According to HSE06, Si₈CGe₇ [Cm] has a density of states within about 0.4 eV of the Fermi energy of 0.028 states/eV per atom. According to r2SCAN, a neutral Ga vacancy in IrPdCuGa [F4̄3m] (32-atom cell) has a density of states within about 0.4 eV of the Fermi energy of 0.605 states/eV per atom.